Calculated properties

| crystal | symmetry | case | method | remark | surface formation energy [J/m^2] | lab value |
|---|---|---|---|---|---|---|
| Ta5NbN6 | P-62m | (10-10) surface, 13.5 Å film | DFT-r2SCAN | - | 3.3 | - |
| ZnFeTe2 | P-3m1 | (11-20) surface, 8.3 Å film | DFT-PBEsol | doubtful | 0.6 | - |
| NaFeAs | P4/nmm | (100) surface, 9.7 Å film | DFT-r2SCAN | doubtful: it includes the strain energy of another functional's geometry | 1.1 | - |
| monoclinic TiGeSi | C2/c | (001) surface plane, 10.8-Å-thick slab | DFT-PBEsol | - | 1.9 | - |
| tetragonal In2AlAs3 | I-4m2 | (100) surface plane, 8.5-Å-thick slab | DFT-r2SCAN | doubtful: it includes the strain energy of another functional's geometry | 0.6 | - |
| rhombohedral GeSi3C3Sn | R3m | (11-20) surface plane, 8.4-Å-thick slab | DFT (LDA) | doubtful: it includes the strain energy of another functional's geometry | 1.3 | - |
| ScAlN2 | P4/mmm | (110) surface, 4.3 Å film | PET-MAD-S 1.6+D3(BJ) (machine-learned potential) | - | 1.6 | - |
| stishovite (silica) | - | (100) surface plane, 10.6-Å-thick slab | MS2 | doubtful: it includes the strain energy of another functional's geometry | 1.4 | SiO2 (amorphous): mean surface energy = 0.26 J/m² (siloxane (Si-O-Si) surface) |
| tetragonal Hf2TaC3 | I4/mmm | (001) surface plane, 20.4-Å-thick slab | SevenNet-0 (machine-learned potential) | - | 1.6 | - |
| hexagonal MgYTl | P-62m | (10-10) surface plane, 19.6-Å-thick slab | DFT-PBE | - | 1.1 | - |
| trigonal Al3As2Sb | P3m1 | (11-20) surface plane, 8.3-Å-thick slab | CHGNet 0.3.0 (machine-learned potential) | - | 0.4 | - |
| dhcp cobalt | - | (10-10) surface plane, 4.3-Å-thick slab | PET-OMat-S (machine-learned potential) | - | 2.2 | Co (Fm-3m): mean surface energy = 2.282 J/m² (high temperature, near melting point) |